Calculated properties

PBEsol run on tetragonal FeRh3Al2 in #123, uniaxial strain ∥ [100]: +1.5% finished: net spin moment = 0.7 μ_B/atom
HSE12s run on tetragonal Pt2NiGa in #123, applied [001]–[100] shear of +4.5% (remark: doubtful: the cells may be in different spin or electronic states, so their differences needn't come from the stated change) finished: net spin moment = 0.4 μ_B/atom
LDA run on orthorhombic AlCoCuNi in #47 finished: net spin moment = 0.2 μ_B/atom
vdW-DF-cx run on tetragonal YCo2P2 in #139, -2.4% biaxial strain in (100), no Poisson relaxation finished: net spin moment = 0.2 μ_B/atom